First-principles data

crystal; case; theory; remark; energy difference from the monoclinic phase, E − E_monoclinic [meV per formula unit]
(Al, P)-codoped t-HfO2 (P42/nmc) with dopants on 9.38% and 9.38% of cation sites, respectively; stress-free, one quasi-random Hf26Al3P3O64 cell; PBEsol; "the same calculation in r2SCAN+rVV10 missed its lab check; the tetragonal cell is distorted, and is tetragonal only on average"; 16.2